Simulation summary

Calculations on ordered Ba0.5Sr0.5Cu (space group P4/mmm, #123) with rMS-RPBEl yield a formation energy from the elements of 0.12 eV atom⁻¹.
Calculations on Sr6Te4SSe (space group C2/m, #12) with r2SCAN meta-GGA yield a formation energy from the elements of -2.14 eV atom⁻¹.
With HSE06 hybrid DFT, we obtain for MgZr3N (space group Pm-3m, #221) (remark: doubtful: it includes the strain energy of another functional's geometry) a formation energy from the elements of -0.79 eV atom⁻¹.
With r2SCAN meta-GGA, we obtain for MnW3B8 (space group Fmmm, #69) (remark: not the ground state) a formation energy from the elements of -0.15 eV atom⁻¹.